Simulation summary

BaPt5In2 (I4/mmm) by DFT (r2SCAN) -> volume per atom 19.0 Å^3/atom
spinel V<sub>2</sub>CuS<sub>4</sub>, double counting: fixed, kelvin: 600 by PBEsol+DMFT at 600 K with a fixed double counting, paramagnetic -> paramagnetic DMFT band gap 0.0 eV, effective mass enhancement from dynamical mean-field theory 2.40, γ per formula unit (DMFT) 30.6 mJ/(mol K²), maximum persistent local moment μ<sub>loc</sub> (one Cartesian component, paramagnetic DMFT) 1.30 Bohr magnetons, largest equal-time local moment along one axis in DMFT 2.14 Bohr magnetons [measured: V2CuS4 (spinel, Fd-3m): band gap 0 eV (a metal, no gap)]
LaSr<sub>2</sub>O<sub>3</sub> (P6<sub>3</sub>/mmc) by DFT (r2SCAN) -> ρ 5.79 g/cm^3, formation energy ΔE<sub>cp</sub> relative to the most competing phases 56 meV atom⁻¹, crystal binding energy relative to isolated atoms 5.64 eV per atom
MoZn<sub>3</sub>O<sub>6</sub> (R3) by hybrid DFT (HSE06) -> calculated E<sub>g</sub> 3.23 eV
Zr<sub>5</sub>CaC<sub>3</sub> (P-1) by DFT (r2SCAN) (remark: the magnetic order is undecided) -> magnetic moment 0.02 μB per atom
Cd3TeO5 (P3121) by r2SCAN+rVV10 -> ρ 7.10 g/cm^3, formation energy ΔE<sub>cp</sub> relative to the most competing phases 58 meV atom⁻¹, crystal binding energy relative to isolated atoms 3.56 eV per atom
TbInSiO5 (P21/c) by r2SCAN+rVV10 -> volume per atom 11.9 Å^3/atom
Fe<sub>8</sub>S<sub>7</sub>Cl (P4mm) by DFT (r2SCAN) (remark: the magnetic order is undecided) -> magnetic moment 0.03 μB per atom
FeInO3 (R32) by DFT (r2SCAN) -> magnetic moment 0.00 μB per atom
Fe<sub>3</sub>MoLu<sub>2</sub> (R-3m) by DFT (r2SCAN) -> magnetic moment 0.00 μB per atom
YMnNi (Imma) by DFT (r2SCAN) -> E<sub>f</sub> -0.23 eV per atom
Sc<sub>2</sub>Mn<sub>2</sub>S<sub>5</sub> (P-4m2) by r2SCAN+rVV10 -> ρ 3.18 g/cm^3, formation energy ΔE<sub>cp</sub> relative to the most competing phases 22 meV atom⁻¹, crystal binding energy relative to isolated atoms 5.12 eV per atom